crystal	symmetry	method	volume [Å³ per atom]
AlBAs2	P-3m1	optB86b-vdW	16